DFT results

Task: estimate the r2SCAN with independent particles and G0W0's gap result for MgCd4Se5 (#82).
Answer: polarization anisotropy of the absorption onset 0.01 eV, ion-clamped dielectric constant within the independent-particle approximation (IPA) 5.43 and optical absorption coefficient α at 589 nm 0.00 per μm

Q: What does r2SCAN with independent particles and HSE06's gap give for LuYO2(O2) (#8) (gap: HSE06, wavelength: 589, thickness: 500)?
A: The polarization anisotropy of the absorption onset is 0.11 eV, the optical absorption coefficient α at 589 nm is 0.00 per μm, the theoretical maximum solar cell efficiency for a film 500 nm thick is 0.0 %, the ion-clamped dielectric constant within the independent-particle approximation (IPA) is 3.65 and the Abbe's number is 52.7.

Task: estimate the r2SCAN with independent particles and G0W0's gap result for Cd4BeTe5 (I-4).
Answer: polarization anisotropy of the absorption onset 0.02 eV, ion-clamped dielectric constant within the independent-particle approximation (IPA) 6.88 and optical absorption coefficient α at 589 nm 0.00 per μm

Task: estimate the r2SCAN with independent particles and HSE06's gap result for Pb3ZnNb2O9 (#8) (gap: HSE06, wavelength: 589, thickness: 500).
Answer: polarization anisotropy of the absorption onset 0.04 eV, optical absorption coefficient α at 589 nm 0.00 per μm, theoretical maximum solar cell efficiency for a film 500 nm thick 0.1 %, ion-clamped dielectric constant within the independent-particle approximation (IPA) 5.59 and Abbe's number 21.1